DFT results

an In contact to InGaP$_{2}$ (001) was studied in r²SCAN with HSE06 band edges (remark: this method failed a lab check: a barrier's change between two contacts on one III–V crystal; this method failed a lab check: a barrier's change between two nitrides or other such compounds on Si or Ge), where its n-type barrier height equals 0.944 eV and its p-type barrier height equals 0.790 eV. Within r²SCAN+rVV10 with HSE06 band edges, orthorhombic K$_{2}$PtS$_{2}$ (001) contacted by cubic ZrN (100) (remark: this method failed a lab check: a barrier's change between two metals on one substrate) is found to have an n-type barrier height of 0.370 eV and a p-type barrier height of 2.03 eV.